| compound | space group | system | theory | remark | result |
|---|---|---|---|---|---|
| Pb4SnTe5 | R-3m, No. 166 | -3% biaxial (0001) strain at constant perpendicular cell length | r²SCAN | - | energy difference ΔE with respect to the unstrained lattice 19.80 meV atom⁻¹; average in-plane stress (tensile positive) -3.286 GPa |
| In4AlN5 | Imm2, No. 44 | uniaxially strained by +1.2% along [010] | GGA-PBEsol | - | energy difference ΔE with respect to the unstrained lattice 1.088 meV atom⁻¹; longitudinal stress in uniaxial tension (+) or compression (−) 2.014 GPa |
| BaSr2CaSe4 | P2/m, No. 10 | uniaxially strained by -3% along [100] | rev-vdW-DF2 | - | energy difference ΔE with respect to the unstrained lattice 5.407 meV atom⁻¹; longitudinal stress in uniaxial tension (+) or compression (−) -1.802 GPa |
| SrSb2SnO6 | R3, No. 146 | uniaxially strained by +1.5% along [0001] | PET-OMAD-S+D3(BJ) (machine-learned potential) | doubtful: it relaxed to a cell whose proportions differ from the given one's by over 8% | energy difference ΔE with respect to the unstrained lattice 0.521 meV atom⁻¹; longitudinal stress in uniaxial tension (+) or compression (−) 0.768 GPa |
| CuZn2GaTe4 | I-42m, No. 121 | +1.6% biaxial strain parallel to (100) | r²SCAN | - | energy difference ΔE with respect to the unstrained lattice 3.110 meV atom⁻¹; average in-plane stress (tensile positive) 1.091 GPa |
| C40 CrSi2 | P6222 | +4.5% uniaxial strain along [11-20] | r²SCAN | - | energy difference ΔE with respect to the unstrained lattice 27.19 meV atom⁻¹; longitudinal stress in uniaxial tension (+) or compression (−) 15.90 GPa |
| BeHg3TeS3 | R3m, No. 160 | uniaxial strain ∥ [1-100]: -2.4%, transverse dimensions constant | GGA-PBEsol | - | energy difference ΔE with respect to the unstrained lattice 3.543 meV atom⁻¹; longitudinal stress in uniaxial tension (+) or compression (−) -1.991 GPa |
| AlBP2 | R3m, No. 160 | uniaxially strained by +2% along [0001] | GGA-PBEsol | - | energy difference ΔE with respect to the unstrained lattice 4.994 meV atom⁻¹; longitudinal stress in uniaxial tension (+) or compression (−) 5.057 GPa |
| Al4Se3S3 | Cm, No. 8 | uniaxially strained by -1% along [001] | rVV10 | - | energy difference ΔE with respect to the unstrained lattice 0.641 meV atom⁻¹; longitudinal stress in uniaxial tension (+) or compression (−) -0.938 GPa |
| hexagonal ZnTe | P6_3mc, No. 186 | +3% biaxial strain parallel to (11-20) | PBEsol+D3(BJ) | - | energy difference ΔE with respect to the unstrained lattice 13.89 meV atom⁻¹; average in-plane stress (tensile positive) 2.682 GPa |
| ScIn2AlN4 | R-3m, No. 166 | +2.4% biaxial strain parallel to (0001) | r²SCAN | - | energy difference ΔE with respect to the unstrained lattice 18.19 meV atom⁻¹; average in-plane stress (tensile positive) 10.65 GPa |
| 3R-AgAlO2 | - | +2.4% biaxial strain parallel to (10-10) | GGA-PBEsol | - | energy difference ΔE with respect to the unstrained lattice 15.67 meV atom⁻¹; average in-plane stress (tensile positive) 9.065 GPa |
| Mg2CdZnO4 | P4mm, No. 99 | -4.5% biaxial strain parallel to (001) | MACE-MPA-0+D3(BJ) (machine-learned potential) | - | energy difference ΔE with respect to the unstrained lattice 15.33 meV atom⁻¹; average in-plane stress (tensile positive) -4.651 GPa |
| HgZn4Te5 | I-4m2, No. 119 | [100]–[001] shear strain: +2.4% | PET-OMat-S (machine-learned potential) | - | energy difference ΔE with respect to the unstrained lattice 1.467 meV atom⁻¹; τ_shear 0.639 GPa |
| CdInAsS | R3m, No. 160 | uniaxially strained by -1.5% along [0001] | MACE-MPA-0 (machine-learned potential) | - | energy difference ΔE with respect to the unstrained lattice 1.623 meV atom⁻¹; longitudinal stress in uniaxial tension (+) or compression (−) -1.228 GPa |
| pyrochlore Lu2Ti2O7 | - | uniaxially strained by +1% along [001] | PET-OMAD-S+D3(BJ) (machine-learned potential) | - | energy difference ΔE with respect to the unstrained lattice 1.144 meV atom⁻¹; longitudinal stress in uniaxial tension (+) or compression (−) 3.265 GPa |